DFT results

| formula | symmetry | functional | ρ_calc [g cm⁻³] | formation energy ΔEcp relative to the most competing phases [meV atom⁻¹] | cohesive energy of the solid [eV atom⁻¹] | DOS(EF) [per eV per atom] |
|---|---|---|---|---|---|---|
| palladium thallium selenide Pd3Tl2Se2 | #166 | DFT-r2SCAN | 9.88 | -18 | 3.47 | 0.50 |